r2SCAN+rVV10 run on Ru (0001), bare, reaction SiMe3(NHSiMe3) → Si2C5H16N* + CH3* (SiMe3(NHSiMe3) = hexamethyldisilazane), cell footprint 1.01 nm² (remark: not checked against measurements) finished: reaction energy (from the separated reactants to the adsorbed products, with the surface annealed) = -2.57 eV
optB88-vdW//rev-vdW-DF2 run on CH₃CH₂C(C)O(a) → CH₃CHC(C)O(a) + H(a) on the Mo(321) facet (remark: not checked against measurements) finished: reaction energy (each species adsorbed separately) = -0.20 eV
RPBE//rev-vdW-DF2 run on reaction Ir(C2H4)2(acac)* → Ir(CH3C(O)CC(CH3)O)(C2H4)2* + H* on Ir(211), acac: acetylacetonate (remark: this method puts whole depositions too far uphill) finished: reaction energy (each species adsorbed separately) = -1.42 eV
HSE06-D3(BJ)//r2SCAN+rVV10 run on amorphous SiO2 with 4.1 OH per nm², reaction O-H* + MoCl5 → O-MoCl4* + HCl at a full inhibitor layer of butanoic acid (bound by nPrCOOH + OH* → C4H7O2* + H2O; 3.4 per nm²), 1.45 nm² cell (remark: not checked against measurements; one patch of a glass that a learned potential made; the separated products may be too high; the slab has a lower form) finished: reaction energy (from the separated reactants to the separated products) = 1.29 eV